Simulation summary

formula; case; functional; remark; mean number of like neighbours per Cu atom; average number of Zr neighbors per Cu atom; average number of Cu neighbors per Zr atom; mean number of like neighbours per Zr atom
a-Cu50Zr50; without spin polarization, covalent radii sum plus 0.45 Å tolerance for neighbours; r2SCAN meta-GGA; a learned potential made the glass; 3.75; 6.81; 6.81; 7.71